Calculated properties

PBEsol ΔSCF on r2SCAN geometries predicts that the N$_{\mathrm{O}}$-F$_{\mathrm{O}}$ associate in cubic Y$_2$O$_3$ (space group Ia$\bar{3}$, No. 206) (charge 0, atom: Y with 1 N at 2.20 Å, 4 O at 2.20 to 2.38 Å and 1 F at 2.52 Å, 2.2 Å from the defect) (remark: such values missed their lab check, which had only other elements) has an Y 3d core-level shift relative to the same site in the perfect crystal of -0.35 eV and an Y 3d binding energy minus its site-averaged value in the defect-free lattice of -0.38 eV.